DFT results

r2SCAN predicts that MgCu2SnSe4 (P-42m) has a unit-cell parameter a of 5.795 Å and a lattice parameter c of 5.716 Å.
HSE06 predicts that a neutral Al-on-Sb antisite defect (Al_Sb) in Zr4AlC2Sb (P-6m2) (32-atom simulation cell, with respect to the elemental phases) (remark: doubtful: it includes the strain energy of another functional's geometry) has an energy of formation of 0.16 eV.
PBEsol predicts that a neutral P vacancy (V_P) (4-fold site) in Y2MnNi4P3 (P-4m2) (40-atom simulation cell, with respect to the elemental phases) has an energy of formation of 4.30 eV.
r²SCAN+rVV10 predicts that a (101) slab of Ti5Fe4Ga (P4/mmm) (11.5 Å thick layer) (remark: doubtful: it includes the strain energy of another functional's geometry) has a surface energy γ of 3.01 J m-2.
WC gives Ta2Ti (P63/mmc) an electronic density of states near the Fermi level (within about 0.4 eV) of 1.212 states/eV per atom.
r2SCAN predicts that LaAgO (P4/nmm) has a mean atomic volume of 21.3 A^3/atom.
r2SCAN gives AsTe (Fm-3m) a mean atomic volume of 25.7 A^3/atom.
HISS gives Sc2SbSe (Pnma) a calculated band-gap energy of 0.00 eV.
PBEsol gives a Mo atom occupying a Ta lattice site (Mo_Ta) in calcium pyrotantalate (C2/m) (on 1 of 6 sublattice sites) (remark: doubtful: two programs disagree under PBEsol) a highest spin moment of any atom of 0.468 μ_B.
HISS+SOC predicts that a (010) film of scandium aluminate (thickness ≈ 8 Å, indices referred to the ordered cell) has an IP of 6.91 eV.
LDA predicts that InGaAl2S6 (C2/c) has a calculated widest band gap in the vicinity of the Fermi level of 1.129 eV and a calculated ε(lowest unoccupied) − ε(highest occupied) of 1.129 eV.
r2SCAN gives In5Ga3P3As5 (Pmm2) a unit-cell parameter a of 4.142 Å, a b of 8.277 Å and a lattice parameter c of 11.77 Å.